1. Cd$_2$AsCl in I$\bar{4}$2d, No. 122: r2SCAN-L average volume per atom 29.7 Å³/atom
2. IrSnTe in P21/c: r2SCAN mean Te-site bond distance (CN = 4) 2.704 Å